Compound & Space group & System & Method & Remark & Result \\
\hline
zinc-blende SiGe & F-43m & vacancy of Ge next to interstitial O, an ordered alloy & DFT-HSE06 & v_Ge–O_i can rearrange into a lower defect; v_Ge(-1) can rearrange into a lower defect & pair binding energy (isolated defects minus complex) for Fermi energy at mid-gap 2.54 eV \\
Ca2AuSi2 & C2/m & (20-1) surface, ending in Si over Ca & DFT-r2SCAN & - & tensile surface stress τ averaged over in-plane directions 1.0 N/m \\
LiAsO3 & C2/c & (110) surface, ending in O over Li & DFT-r2SCAN & - & energy of occupied surface states above the valence band maximum 0.41 eV; tensile surface stress τ averaged over in-plane directions 0.3 N/m \\
TaW$_{7}$(2 1 1) & Im$\bar{3}$m, #229 & top layer 4 W, then TaW$_{3}$ and, on the other side, top layer TaW$_{3}$, then 4 W & DFT-r2SCAN & - & average surface energy of the two slab faces 3.71 J/m2; azimuthally averaged mean surface stress (tensile > 0) 3.3 N/m \\